PBEsol+D3 run on Li4Mg4BiAs3 (P-43m) finished: formation energy per atom = -0.7 eV per atom
GGA-PBEsol run on ε-Au3In finished: formation energy per atom = -0.1 eV per atom
r²SCAN+D3(BJ) run on Hf4PtSe6Te4 (P3m1, #156) finished: formation energy per atom = -1.1 eV per atom
PET-MAD-S 1.6 (machine-learned potential) run on ScTi3In3 intermetallic (P63/m, #176) finished: formation energy per atom = -0.2 eV per atom
r²SCAN run on Ba2SrAu3Zn6Ga3 (Fmm2, #42) finished: formation energy per atom = -0.5 eV per atom
MS-PBEl run on Cr2Pt6B (Fm-3m) (remark: doubtful: it includes the strain energy of another functional's geometry) finished: formation energy per atom = -0.3 eV per atom
PET-OMAD-S (machine-learned potential) run on palladium boride (Pd3B) (P6322, #182) finished: formation energy per atom = -0.3 eV per atom
vdW-DF-cx run on AgCu (R-3m) finished: formation energy per atom = 0.1 eV per atom
r²SCAN run on TaNbMnRu3 intermetallic (I4/mmm, #139) finished: formation energy per atom = -0.4 eV per atom
GGA-PBEsol run on V3WRh8 (C2/m) (remark: doubtful: it relaxed to a cell whose proportions differ from the given one's by over 8%) finished: formation energy per atom = -0.3 eV per atom
WC run on GaNbO4 (Pnc2) (remark: doubtful: it includes the strain energy of another functional's geometry) finished: formation energy per atom = -2.4 eV per atom
WC run on calcium tungsten oxide (Ca2WO5) (C2, #5) (remark: doubtful: it includes the strain energy of another functional's geometry) finished: formation energy per atom = -2.8 eV per atom
r²SCAN-L run on HfZr2Ga2 (P4/mbm) finished: formation energy per atom = -0.5 eV per atom
HSE run on Sc2Ag2CrW3O16 (P-4m2, #115) finished: formation energy per atom = -2.0 eV per atom
r²SCAN+rVV10 run on Ti3MoCo2Si3 (Amm2) finished: formation energy per atom = -0.7 eV per atom
r²SCAN run on CdHgZn6TeSe7 (Cm, #8) finished: formation energy per atom = -0.7 eV per atom